DFT results

- TiNbN2 (P2/m, #10), neutral Ti-site vacancy (site 1 of 2), 24-atom cell: OFR2 density of states N(E) averaged over approximately EF ± 0.4 eV 0.417 states/eV per atom
- RbKFe2Se4 (C2, #5), Sb replacing Se (5-fold site), 1 in 16: B1WC (remark: doubtful) calculated largest eigenvalue gap in the neighborhood of the Fermi level 0.928 eV
- GdCuO2 (R-3m, #166): HSE06 magnetic moment per atom 1.75 μB per atom
- BaAg2SiSe2Te2 (C2, #5), Cl replacing Se, 1 in 8: HSE06 (remark: doubtful: it includes the strain energy of another functional's geometry) substitutional energy 1.01 eV
- BaSrSbI (R3m, #160): LDA V/N 39.4 Å³/atom
- TiMo8 (C2/m, #12): EAM (force field) (remark: without LO-TO splitting) top zone-centre optical mode 291 cm^-1
- (11-20) Zr2Ni4ZnAl surface (P-3m1, #164), 10.1 Å film: PBEsol calculated band-gap energy 0.00 eV
- CdGa2HfO6 (P-3m1), (10-10) surface, 11.9 Å film: GAM (remark: doubtful: it includes the strain energy of another functional's geometry) E_surf 0.14 J m⁻²
- GaAl5Sb6 (R3, #146), neutral Sb-on-Al antisite (site 2 of 3), 48-atom cell: r²SCAN0 calculated largest eigenvalue gap in the neighborhood of the Fermi level 1.425 eV, calculated occupied-unoccupied gap 1.425 eV
- (11-20) KNCO surface (R3m, #160), 6.2 Å film: PBEsol conduction band minimum below the vacuum level 1.26 eV
- Zr2AuAl3 (R-3m, #166): HSE06 density of states N(E) averaged over approximately EF ± 0.4 eV 0.530 states/eV per atom
- Ru2B3 (P63/mmc, #194), Pd replacing Ru, 1 in 16: r2SCAN substitutional energy 2.10 eV